Calculated properties

Q: What does LC-ωPBE + transition-state theory with a kT/h prefactor give for a Si dangling-bond site (neighbours: two C, one O) near the SiO$_{2}$-on-3C-SiC(001) interface (0.8 Å into the 3C-SiC from interface 2, total charge 0, reaction: Si• + H2 → Si-H + H) (remark: one path at one site in one model; the same calculation in HSE06 missed its lab check)?
A: The log10 of the zero-point-corrected forward rate per second (at 125 °C) is -2.1, the log10 of the zero-point-corrected forward rate per second (at 400 °C) is 4.3, the log10 of the zero-point-corrected reverse rate per second (at 125 °C) is 10.5 and the log10 of the zero-point-corrected reverse rate per second (at 400 °C) is 11.7.